First-principles data

| Compound | System | Theory | Remark | ¹⁷O quadrupolar coupling constant C_Q [MHz] |
|---|---|---|---|---|
| a-InGaZnO₄ | O atom (bonded to 2 In, 1 Ga and 1 Zn at 1.86 to 2.34 Å), quenched, defect-free, sample ID 1 | HSE06 on r²SCAN geometries | such values missed their lab check; a learned potential made the glass | -3.25 |